Computed values

| Compound | System | Method | Remark | Result |
|---|---|---|---|---|
| hydrolysis of the Ge–Si bond in the SiGe cluster model GeH2(SiH3)-SiH3 by H2O in aqueous solution | adduct-free direct route in pure H₂O, 6 explicit waters in addition to the reactants | r2SCAN-D4/SMD//B3LYP-D4 | this method missed its lab check; no saddle was found, so a constrained structure stands in for it | Gibbs energy of the first transition state relative to the separated reactants (Ge-O forms, Ge-Si breaks and 2 H transfers, 25 °C) 186.1 kJ/mol |
| aqueous-phase Si-C oxidation of SiF3-CH2SiH3 (cluster model of either SiC or SiCO) by H2O2 with F⁻ ion | 1 mol dm⁻³ preassociated etchant, 3 further water molecules treated explicitly, oxidation in more than one elementary step | ωB97M-V/C-PCM//B3LYP-D4 | this method missed its lab check; no saddle was found, so a constrained structure stands in for it; in ωB97M-V/SMD it lies below a neighboring minimum, so is no barrier from that side | Gibbs energy of the first transition state relative to the separated reactants (Si-F forms, 25 °C) 29.6 kJ/mol |
| the aqueous oxidation of the Ga-As bond of Ga(OH)2(H2O)-AsH2 (a cluster model of GaAs) by H2O2 | 3 further explicit waters, etchant at 1 mol/L, multistep oxidation | r2SCAN-D4/SMD//B3LYP-D4 | this method missed its lab check; includes the metal's uptake of water; the metal may hold too few waters | Gibbs energy of the first transition state relative to the separated reactants (Ga-O forms, Ga-O breaks and 3 H transfers, 25 °C) 21.0 kJ/mol; Gibbs energy of the intermediate relative to the separated reactants (with the bond whole and a new group other than water on the metal, 25 °C) -9.7 kJ/mol; Gibbs energy of the second transition state relative to the separated reactants (Ga-O forms, As-O forms, Ga-As breaks and O-O breaks, 25 °C) 47.1 kJ/mol |
| aqueous Ge-Ge bond cleavage of GeH-Ge by HF2⁻, ten-atom germanium cage capped with H, corner site, as on the (111) face (cluster model) | 3 additional explicit water molecules, 1 M etchant, direct pathway without adduct formation | r2SCAN-D4/SMD//B3LYP-D4 | this method missed its lab check; no saddle was found, so a constrained structure stands in for it | Gibbs energy of the first transition state relative to the separated reactants (Ge-F forms, Ge-Ge breaks and 2 H transfers, 25 °C) 150.2 kJ/mol |
| Ge–H bond of GeH2(SiH3)–H, a SiGe cluster model, cleaved by OH⁻ with N(CH3)4⁺ in water | reactants plus 3 explicit H2O, preformed etchant complex conc. 1 M, direct non-adduct route | ωB97M-V/SMD//B3LYP-D4 | this method missed its lab check; no saddle was found, so a constrained structure stands in for it | Gibbs energy of the first transition state relative to the separated reactants (Ge-O forms and Ge-H breaks, 25 °C) 115.4 kJ/mol |
| the aqueous cleavage of the Si-O bond of Si(CH3)2-O in the ring Si(CH3)2O(SiH2O)3 (a cluster model of a low-k organosilicate) by HF | 3 further explicit waters, etchant at 1 mol/L, associative path | r2SCAN-D4/SMD//B3LYP-D4 | this method missed its lab check; in ωB97M-V/SMD it lies below a neighboring minimum, so is no barrier from that side | Gibbs energy of the first transition state relative to the separated reactants (Si-F forms and 2 H transfers, 25 °C) 87.4 kJ/mol; Gibbs energy of the second transition state relative to the separated reactants (Si-O breaks and 2 H transfers, 25 °C) 82.0 kJ/mol |
| Si-Si bond-breaking attack of NH2O⁻(aq) on the SiH2F-SiH3 cluster model of silicon | 1 M etchant, 3 more waters treated explicitly, associative channel | PBE0-D3(BJ)/SMD//B3LYP-D4 | this method missed its lab check; no saddle was found, so a constrained structure stands in for it | Gibbs energy of the first transition state relative to the separated reactants (Si-O forms, 25 °C) 30.3 kJ/mol |